First-principles data

the aqueous cleavage of the Si-N bond of Si(NHSiH3)(OH)2-NHSiH3 (a cluster model of silicon nitride) by HF, 3 further explicit waters, etchant at 1 mol/L, associative path by PBE0-D3(BJ)/SMD//B3LYP-D4 (remark: this method missed its lab check) -> relative Gibbs energy of the pre-reactive complex (25 °C, separated reactants as zero) 24.3 kJ/mol, Gibbs free energy of the first transition state (Si-F bond formation) relative to the separated reactants at 25 °C 55.5 kJ/mol, Gibbs free energy of the first intermediate (adduct) relative to the separated reactants at 25 °C -5.7 kJ/mol, Gibbs free energy of the second intermediate (adduct) relative to the separated reactants at 25 °C -1.9 kJ/mol, G_rel(TS2) at 25 °C (Si–N bond rupture, isolated reactants = 0) 3.2 kJ/mol, ΔG(separated reactants → product complex) at 25 °C -33.9 kJ/mol
aqueous cleavage of the Hf-O bond of Hf(OH)3-OAl(OH)2(H2O) (a cluster model of doped or mixed HfO2) by HF2⁻, 3 additional explicit H₂O, etchant at 1 mol L⁻¹, path starting with binding of the new group at the metal center by ωB97M-V/SMD//B3LYP-D4 (remark: this method missed its lab check; includes the metal's uptake of water; the metal may hold too few waters; forms with a further bridge, which can be much lower, were left out) -> relative Gibbs energy of the pre-reactive complex (25 °C, separated reactants as zero) -67.6 kJ/mol, Gibbs free energy of the first transition state (Hf-F bond formation) relative to the separated reactants at 25 °C -34.1 kJ/mol, Gibbs energy change at 25 °C from the separated reactants to the first intermediate (bond uncleaved, metal bearing a new group other than water) -114.6 kJ/mol, Gibbs energy of the Hf–F bond-forming transition state (TS2) at 25 °C measured from the reactants at infinite separation -53.8 kJ/mol, ΔG(IM2) relative to isolated reactants (bond unbroken, new metal-bound group other than H₂O, T = 25 °C) -141.3 kJ/mol, G_rel of the 3rd TS (Hf-O bond-breaking step, T = 25 °C, zero at isolated reactants) -83.2 kJ/mol